Computed values

r²SCAN predicts that OsCoV in P63/mmc has a formation energy of -0.2 eV/atom.
r2SCAN+rVV10 gives sodium hexafluoroantimonate(V) in Fm-3m a bulk modulus of 28 GPa.
r²SCAN gives CdLi2O2 in P-3m1 a formation energy of -1.7 eV/atom.
r²SCAN predicts that ZrCuCd in Cmcm has a density of 8.06 g/cm³, an energy above competing phases of 26 meV/atom, a cohesive energy of 3.71 eV/atom and a states at Fermi level of 0.46 per eV per atom.